Calculations on a (001)-oriented surface of TaNiB (Cmcm) (4.6 Å film) with WC (remark: doubtful: it includes the strain energy of another functional's geometry) yield a γ_surf of 3.43 J/m^2.
Calculations on the (100) surface of CoCu (P4/nmm) (3.6 Å film) with DFT (PBEsol) yield a γ_surf of 2.24 J/m^2.
With r²SCAN+rVV10, we obtain for a (101̄1)-oriented surface of Ni₂AuSn₄ (R3̄m) (10.9 Å film) a γ_surf of 1.03 J/m^2.
With r2SCAN meta-GGA, we obtain for a (112̄0)-oriented surface of Hf₄C₃ (R3̄m) (4.9 Å film) a γ_surf of 3.23 J/m^2.